First-principles data

## MgInAlO4 (space group Cm), Si substituting for Al (4-fold site), 1 in 4
DD-RSH-CAM results
calculated widest gap near the Fermi level: 2.679 eV
calculated gap between filled and empty levels: 0.000 eV

## GdRu₄Sn₆(001) surface (space group I-42m), film 9.8 angstroms in thickness
HSE06 results
work function: 4.8 eV